| formula | theory | remark | barrier to pass through the sheet from its deepest site [eV] |
|---|---|---|---|
| one Zn atom on a free-standing 1H-MoTe2 monolayer with a top-bottom Te vacancy pair at the closest possible separation | HSE06+rVV10 on r²SCAN+rVV10 geometries | not checked against measurements; the path didn't fully converge; may not be converged; assumes that the spin changes freely; leaving the opening costs more; at its deepest site the atom has taken the place of one Mo, which it pushed off | 1.06 |
| one V atom on free-standing monolayer 1H-MoSe2 with O in place of one Se of the upper face | rev-vdW-DF2 on r²SCAN+rVV10 geometries | not checked against measurements; assumes that the spin changes freely; a lower state that displaces an atom of the sheet isn't counted | 1.75 |
| one V atom on free-standing graphene with a six-atom hole (one ring) whose 6 rim atoms each carry one F | HSE06+rVV10 on r²SCAN+rVV10 geometries | not checked against measurements; leaving the opening costs more; a lower state that displaces an atom of the sheet isn't counted | 0.66 |
| isolated W atom on defective free-standing ML 1H-TaS2 (one V_S, upper S sublayer) | r²SCAN+rVV10 on rev-vdW-DF2 geometries | not checked against measurements; noisy, as this method makes the sheet falsely magnetic | 2.17 |
| one Sc atom on free-standing monolayer 1H-MoSe2 with two neighbouring empty Se columns | r²SCAN+rVV10 | not checked against measurements; assumes that the spin changes freely; leaving the opening costs more | 1.34 |
| single Y atom on freestanding 1T-PtS2 monolayer with two S vacancies at nearest sites on opposite faces | rev-vdW-DF2 on r²SCAN+rVV10 geometries | not checked against measurements; the empty opening is metastable; leaving the opening costs more; a lower state that displaces an atom of the sheet isn't counted | 1.54 |
| one V atom on free-standing monolayer 1H-MoTe2 with one Te vacancy in the upper face | rev-vdW-DF2 on r²SCAN+rVV10 geometries | not checked against measurements; the top is a crossing of two electronic states; assumes that the spin changes freely; leaving the opening costs more | 3.18 |
| one Hf atom on free-standing monolayer 1H-MoS2 with Re in place of one Mo | rev-vdW-DF2 on r²SCAN+rVV10 geometries | not checked against measurements; a lower state that displaces an atom of the sheet isn't counted | 2.28 |